Computed values

formula; system; theory; remark; leaving-group distance d(Y–O_lg) at the attacked Y [Å]; distance between the attacked Y and the attacking H of the molecule [Å]; distance of the transferred hydrogen from the incoming molecule's attacking hydrogen [Å]; distance d(O–H) between the leaving and transferred atoms [Å]
Y₂O₃ in the amorphous state; reaction Y-O + H2 → Y-H + H-O of one molecule with one Y-O bond, single 2.32 Å bond screened for a low-energy TS, first shell of attacked Y: 6 O, of leaving O: 3 Y at 96° and 131° to the bond, molecule at the site but not yet reacted; r2SCAN+rVV10; "a learned potential made the glass; other bonds change too"; 3.17; 2.68; 0.77; 1.96